Calculated properties

Q: What does r2SCAN give for L21 Rh2NiSn?
A: The formation energy is -0.3 eV/atom.

Q: What does r2SCAN give for BaRh2Zn3 (No. 63)?
A: The formation energy is -0.4 eV/atom.

Task: estimate the r2SCAN result for MgAgIn2 (No. 139).
Answer: formation energy -0.1 eV/atom

Task: estimate the r2SCAN result for Pd3Sn2As (No. 36).
Answer: formation energy -0.4 eV/atom